Mn3Co4Ga (space group I4/mmm); r2SCAN+DMFT at 600 K with a fixed double counting; resistivity change with the assumed scattering rate scaled by 0.1: 3 %; paramagnetic PF (DMFT, 600 K): 1.4 μW/(cm K²); electron thermal conductivity at 600 K from dynamical mean-field theory: 9.42 W/m-K
Fe3Si (triiron silicide) (space group Pm-3m); r2SCAN+DMFT at 600 K with a fixed double counting; resistivity change with the assumed scattering rate scaled by 0.1: 11 %; electron thermal conductivity at 600 K from dynamical mean-field theory: 15.3 W/m-K
Mn2Ga3 (space group P-3m1), double counting: fixed, bands: r2scan, kelvin: 600; r2SCAN+DMFT at 600 K with a fixed double counting; resistivity change with the assumed scattering rate scaled by 0.1: 1 %; paramagnetic PF (DMFT, 600 K): 0.0 μW/(cm K²); electronic contribution to the thermal conductivity of the paramagnetic phase at 600 K (DMFT): 7.8 W/m-K
Y4Co4Ga (space group C2/m); r2SCAN+DMFT at 600 K with a fixed double counting; resistivity change with the assumed scattering rate scaled by 0.1: 66 %